{"compound": "aqueous cleavage of the Si-O bond of Si(OH)F2-OH by F⁻ with NH4⁺", "system": "3 additional explicit water molecules, 1 M preassociated etchant, associative pathway", "method": "DLPNO-CCSD(T)/CBS//B3LYP-D4 plus ωB97M-V/SMD solvation", "remark": "this method missed its lab check; in ωB97M-V/SMD it lies below a neighboring minimum, so is no barrier from that side", "ΔG(TS2, 2 H transfers) vs. separated reactants at 25 °C [kJ/mol]": 33.9}